We ran DFT-r2SCAN on an Au atom occupying a Zn lattice site (Au$_{\mathrm{Zn}}$) in zinc selenide (charge state -1) (remark: such values missed their lab check, which had only other elements) and found that its Se 3d ΔBE (initial state, defective minus perfect crystal, 4-atom average at 2.6 Å from the defect center) is -0.59 eV and its Zn 2p ΔBE (initial state, defective minus perfect crystal, 11-atom average at 4.0 Å from the defect center) is -0.40 eV.